First-principles data

DFT-r2SCAN predicts that Al5Sr3 (space group P63/mmc, hexagonal) has an enthalpy of formation of -0.29 eV per atom. DFT-r2SCAN predicts that NiZr5Sb9(130) (space group P4/n, tetragonal) (nonmagnetic calculation) has a γ_surf of 0.94 J m⁻². r2SCAN+rVV10 predicts that Ag16Hg8MnSn7Se32 (space group Cm) has a D_calc of 6.40 g/cm^3, a formation energy with respect to competing phases of 29 meV/atom, an E_coh of 2.93 eV per atom and a density of states at the Fermi level of 0.12 per eV per atom. DFT-r2SCAN predicts that calcite-type zinc carbonate has a single-particle level of the hole polaron measured from the VBM of 1.18 eV and a hole self-trapping energy of 0.371 eV. r2SCAN+U+rVV10 gives Mn2SrF6 (space group P-31m, trigonal) an enthalpy of formation of -3.34 eV per atom. DFT-r2SCAN predicts that Rh5Fe2Ge(201) (space group Pbam, orthorhombic) has a work function Φ of 4.75 eV. DFT-r2SCAN gives Ga9Zn2La3(130) (space group Immm, orthorhombic) (remark: perhaps lowered by a distortion) a γ_surf of 0.77 J m⁻². DFT-HSE06 predicts that SnB2S4 (space group Cccm, orthorhombic) has a theoretical smallest valence-to-conduction band separation at the same k-point of 2.49 eV. DFT-r2SCAN predicts that Ru3Zr3Ge2B(10-11) (space group P-62m, hexagonal) has a γ_surf of 2.15 J m⁻². DFT-r2SCAN gives Ba2Ti5O9 (space group P4/mmm) a particle elongation (Gibbs–Wulff construction) of 1.13, a flatness of the crystal's equilibrium form of 1, an area-weighted mean surface energy from the Wulff construction of 1.20 J m⁻², a formation energy ΔEf for a 5 nm crystallite of -3.020 eV per atom and a particle sphericity from the Wulff construction of 0.92. DFT-r2SCAN predicts that CaCu2S2 (space group P-3m1) has an electron DOS mass of 0.23 m₀, a m*_DOS,h of 1.49 m₀, a minimum energy separation to the next conduction band for states near the CBM of 0.86 eV, an effective electron mass mn* in the direction of lowest mass of 0.21 m₀, a m*e along the heaviest axis of 0.25 m₀ and an energy of the lowest opposite-spin conduction state above the conduction band minimum of 0.00 eV. DFT-HSE06 predicts that tin sesquioxide (space group R-3, rhombohedral) has a theoretical smallest valence-to-conduction band separation at the same k-point of 3.47 eV and a theoretical E_gap with SO coupling of 3.45 eV. r2SCAN+U predicts that ordered PbZr0.4Ti0.6O3 (space group Pmm2, orthorhombic) has a mass of O2 liberated in step 1 per unit mass of starting material of 2.0 %. DFT-r2SCAN gives Ho3CO2(110) (space group C2/c, monoclinic) a γ_surf of 1.39 J m⁻². DFT-r2SCAN predicts that TaNa4N3 (space group Ibca, orthorhombic) has an enthalpy of formation of -0.63 eV per atom. DFT-r2SCAN predicts that indium gallium zinc oxide (space group Cm, monoclinic) has a cell volume per atom of 11.7 A^3/atom.